Simulation summary

Compound	Space group	Case	Theory	Ionization potential [eV]
tetragonal lithium uranium nitride (LiUN₂)	I4₁/amd	(001) facet, top layer N, then LiU, from the bulk band edges	r2SCAN meta-GGA	2.06